compound  space group  theory  atomic volume [Å3/atom]
Ge2SSe3  P-3m1  DFT (LDA)  21
SrBi₂O₄  C2/m  vdW-DF-C09  17